When a (010) slab of PdAg4Sn intermetallic (C2/m, #12) (film thickness 8.5 Å) is calculated with r²SCAN, the surface energy γ is 0.93 J/m^2.
We ran MS-PBEl on a neutral H vacancy (site 1 of 2) in RbH4VO2F4 (C2/c) (24-atom cell) and found that its net spin magnetization integrated over the cell is 3 μ_B and its maximum local spin moment is 1.869 μ_B.
We ran r²SCAN on a hafnium-on-copper substitution (Hf_Cu) in β-CuCNS (P6_3mc, #186) (1 out of 8) and found that its energy of substitution is 1.91 eV.
We ran r²SCAN on a neutral copper interstitial (Cu_i) in Ca6Au5Cu intermetallic (Cmmm, #65) (36-atom supercell) and found that its DOS within ~0.4 eV of E_F is 0.595 states/eV per atom.
We ran HSE on a (110)-oriented NaFr2AsBr6 surface (Fm-3m, #225) (film thickness 11.7 Å) and found that its mean NN distance is 2.883 Å, its height difference between the highest and lowest nuclei in the film is 11.88 Å and its closest atom–atom distance is 2.445 Å.
We ran r2SCAN+D3(BJ) on a bismuth-on-selenium substitution (Bi_Se) in tetradymite-type Sb2SeTe2 (1 out of 7) and found that its energy of substitution is 1.59 eV.
We ran r²SCAN on a sulfur-on-antimony substitution (S_Sb) (site 3 of 3) in In6AsSb5 (P-1, #2) (1 out of 10) and found that its energy of substitution is -1.11 eV.
When TiCoNiGa intermetallic (F-43m, #216) is calculated with GGA-PBEsol (remark: without LO-TO splitting), the highest optical phonon frequency at Γ is 263 cm-1.
When PdSi2P3 (Imm2) is calculated with rMS-RPBEl, the DOS within ~0.4 eV of E_F is 0.133 states/eV per atom.
We ran PET-MAD-S 1.6 (machine-learned potential) on a gallium-on-germanium substitution (Ga_Ge) in ordered Ge0.5Si2Sn0.5C2 (Cm, #8) (1 out of 5) and found that its energy of substitution is -0.16 eV.
When a neutral vacancy on the niobium sublattice (V_Nb) (site 1 of 4) in ordered Ta0.125Nb0.875P (Cmm2, #35) (32-atom supercell, elemental reference states) is calculated with GGA-PBEsol, the formation energy E_f is 4.85 eV.
When Ni3ZnAl2 intermetallic (P4/mmm, #123) is calculated with GGA-PBEsol, the bulk modulus B_0 is 172 GPa.
When an arsenic-on-sulfur substitution (As_S) (site 6 of 8) in hafnium zirconium tantalum sulfide Hf2ZrTaS8 (Cm, #8) (1 out of 16) is calculated with optB88-vdW (remark: doubtful: it includes the strain energy of another functional's geometry), the energy of substitution is 2.05 eV.
We ran GGA-PBEsol on a lithium-on-zinc substitution (Li_Zn) (site 1 of 3) in magnesium lanthanum zinc silicide MgLa2Zn4Si3 (C222, #21) (1 out of 12) and found that its DOS within ~0.4 eV of E_F is 0.303 states/eV per atom.
We ran r2SCAN-L on a hafnium-on-yttrium substitution (Hf_Y) (next to 12 Ir, 1 Y and 3 Zr) in Y3ZrIr8 intermetallic (Cm, #8) (1 out of 9) and found that its DOS within ~0.4 eV of E_F is 0.733 states/eV per atom.
When a neutral vacancy on the yttrium sublattice (V_Y) (site 1 of 2) in Y3TaPt12 intermetallic (P4/mmm, #123) (32-atom supercell, elemental reference states) is calculated with PET-OMAD-S (machine-learned potential), the formation energy E_f is 5.50 eV.
When ScTaO4 (P21) is calculated with SevenNet-0 (machine-learned potential), the formation energy is -3.20 eV atom⁻¹.
When a zinc-on-gallium substitution (Zn_Ga) in VFe6Ga intermetallic (P4/mmm, #123) (1 out of 4) is calculated with GGA-PBEsol (remark: doubtful), the energy of substitution is 0.77 eV.
When a neutral aluminum antisite on the indium site (Al_In) (site 2 of 2) in ordered In0.75Al0.25P0.5Sb0.5 (Amm2, #38) (32-atom supercell, elemental reference states) is calculated with GGA-PBEsol, the formation energy E_f is -0.33 eV.
When a silver-on-platinum substitution (Ag_Pt) in PtPdSn4 intermetallic (P4/mmm, #123) (1 out of 4) is calculated with HSE, the energy of substitution is 2.01 eV.
We ran HSE on a (100) slab of RhCo8 intermetallic (I4/mmm, #139) (film thickness 7.5 Å) (remark: doubtful: it includes the strain energy of another functional's geometry) and found that its surface energy γ is 2.16 J/m^2.
We ran r²SCAN on a neutral scandium antisite on the zirconium site (Sc_Zr) in Sc4ZrCu intermetallic (P4/mmm, #123) (24-atom supercell) and found that its avg. 1NN radial relaxation around the defect (+ outward, − inward) is 0.013 Å and its maximum displacement of a host atom from its unrelaxed position is 0.019 Å.
We ran LDA on Ge substituting for As (next to 2 As and 8 V) in V5As3 (C2/c) (1 in 12) (remark: doubtful: it includes the strain energy of another functional's geometry) and found that its energy of substitution is -0.18 eV.
When a tin-on-magnesium substitution (Sn_Mg) in LiNbO3-type magnesium titanium trioxide (R3c, #161) (1 out of 8) is calculated with GGA-PBEsol, the energy of substitution is 4.68 eV.